First-principles data

formula, system, method, remark, result
"V_O defect in the interface region of a-SiO2 on a-InGaZnO4, interface model 2", "2.3 Å into the amorphous InGaZnO4 from interface 1, at a site bonded to 1 Ga + 1 In + 1 Zn", HISS, one site in one model; one charge is only metastable; the glass itself may hold the carrier; the defect moves or rebonds away from this site; includes a wider rearrangement of the stack; not converged with the cell's size; an unsure charge correction; a lower structure may be missing; the same calculation in HSE06 missed its lab check, thermodynamic charge-state transition energy (+2/0) measured from the valence band top of amorphous InGaZnO4 3.95 eV
"V_O plus 2 N replacing 2 neighboring O, near the a-Al2O3/a-InGaZnO4 heterointerface", 0.4 Å into the amorphous Al2O3 from interface 2, TASK, one site in one model; the defect moves or rebonds away from this site; includes a wider rearrangement of the stack; an unsure charge correction; the same calculation in HSE06 missed its lab check, thermodynamic charge-state transition energy (+3/+2) measured from the valence band top of amorphous InGaZnO4 0.99 eV; thermodynamic charge-state transition energy (+2/0) measured from the valence band top of amorphous InGaZnO4 1.91 eV